First-principles data

At the HSE06 + SOC level, free holes in silver zinc gallium selenide (AgZn2GaSe4) (space group I-42m) shows a highest power factor normalised by the relaxation time at 300 K of 8.0 ×10¹⁰ W/(m K² s), a highest power factor normalised by the relaxation time at 600 K of 28 ×10¹⁰ W/(m K² s) and a highest power factor normalised by the relaxation time at 900 K of 48 ×10¹⁰ W/(m K² s).
At the DFT-r2SCAN level, La2Rh2In (space group P4/mbm) shows a square root of the per-axis mean-square displacement (MSD) of La at 298 K of 0.101 Å, a square root of the per-axis mean-square displacement (MSD) of Rh at 298 K of 0.143 Å and a square root of the per-axis mean-square displacement (MSD) of In at 298 K of 0.110 Å.
In the lab, ThC2 (C2/c) shows a band gap of 0 eV (metallic, no gap). At the DFT-r2SCAN level, α-ThC2 shows a computed E_gap with SO coupling of 0.00 eV.
At the r2SCAN+rVV10 level, silver mercury aluminum telluride (AgHg2AlTe4) (space group I-42m) (at T = 300 K) shows a 3rd-order/2nd-order force ratio in percent for thermal displacements with classical statistics of 25, a Γ_4ph as a percentage of Γ_total for heat-carrying phonons of 40 and an off-diagonal contribution to lattice thermal conductivity in percent of 18.